Calculated properties

compound  space group  case  theory  remark  result
the reaction CHCCHCO* → CHCCH* + CO* on Al/Ru-terminated RuAl(110)  -  -  RPBE//rev-vdW-DF2  -  Ea from the adsorbed reactant 0.47 eV; apparent activation barrier, referenced to the gas-phase reactant -2.42 eV
α-quartz germanium dioxide  P3_121  Mo in an interstitial position (Mo_i), in the lowest-lying minimum on its diffusion path  r²SCAN  a rival form or path lies close; the supercell may bias an open shell's anisotropy; not checked against measurements  lowest principal value of the elastic dipole tensor for q = +2, EF = E_VBM (positive = expansive) 3.1 eV; middle principal elastic dipole moment at charge +2, Fermi level at VBM (sign convention: positive expands the crystal) 6.2 eV; P_max(q = +2, EF = E_VBM), largest eigenvalue of the elastic dipole tensor (positive = expansion) 9.5 eV
SiH3SiH2SiH2 on Si-terminated NbSi2(10-12) with 13.7 preadsorbed Si atoms per nm²  -  A = 1.53 nm²  optB88-vdW//rev-vdW-DF2  the same calculation in rev-vdW-DF2 missed its lab check on clean surfaces; the layer has a lower arrangement that the search missed  formation energy (reference species: SiH4(g), H2(g)) -0.99 eV
gaseous Ge(OH)(dmap)  -  name: (1-dimethylamino-2-propoxo)(hydroxo)germanium  G0W0@ωB97X-D3(BJ)//ωB97X-D3(BJ)  not checked against measurements  binding energy of occupied level 17 counted down from the HOMO, degenerate levels counted once 20.7 eV; binding energy of occupied level 18 counted down from the HOMO, degenerate levels counted once 22.8 eV; binding energy of occupied level 19 counted down from the HOMO, degenerate levels counted once 23.7 eV; binding energy of occupied level 20 counted down from the HOMO, degenerate levels counted once 24.3 eV; binding energy of occupied level 21 counted down from the HOMO, degenerate levels counted once 29.1 eV; binding energy of occupied level 22 counted down from the HOMO, degenerate levels counted once 29.3 eV